Computed values

| Formula | Space group | System | Method | Remark | Result |
|---|---|---|---|---|---|
| Si-I | - | B-In pair (B_Si–In_Si), charge -1, spin 1/2, about C3v symmetry, nucleus: Si with 4 Si at 2.36 Å, 5.69 Å from the atom with the most spin, mean of 3 alike | DD-PBE0 on HSE06 geometries | - | integrated spin magnetization in the atom's Voronoi volume 0.013 electrons |
| 4H-SiC | P63mc | O on C's site next to interstitial H, 4H polytype, charge 0, spin 1/2, on the quasi-cubic site of C, about C1 symmetry, nucleus: Si with 1 H at 1.74 Å and 3 C at 1.86 to 1.89 Å, with the most spin | PBEsol on HSE06 geometries | this charge is never the stable one | integrated spin magnetization in the atom's Voronoi volume 0.232 electrons |
| β-Si3N4 | - | Ti-vacancy pair (Ti_Si–V_N), charge 0, spin 1/2, on the N site with 3 Si at a mean 1.73 Å, about Cs symmetry, nucleus: Si with 4 N at 1.70 to 1.75 Å, 2.96 Å from the atom with the most spin, mean of 2 alike | r²SCAN on HSE06 geometries | - | integrated spin magnetization in the atom's Voronoi volume 0.003 electrons |
| monoclinic HfO2 | P2_1/c, No. 14 | Ni interstitial defect (Ni_i), charge -1, spin 1/2, about C1 symmetry, nucleus: Hf with 7 O at 2.06 to 2.32 Å and 1 Ni at 2.56 Å, 2.56 Å from the atom with the most spin | hybrid DFT (HSE06) | this charge is never the stable one | integrated spin magnetization in the atom's Voronoi volume 0.095 electrons; net s-electron spin within the atom's projector augmented-wave sphere 0.001 electrons; integrated p spin density inside the atomic PAW sphere 0.002 electrons; d contribution to the site's PAW-sphere spin magnetisation 0.088 electrons |